Calculated properties

Bi2Ni2ScY in P-4m2 by LDA => excess enthalpy over a mechanical mixture of F-43m YNiBi and F-43m ScNiBi 15.44 meV per atom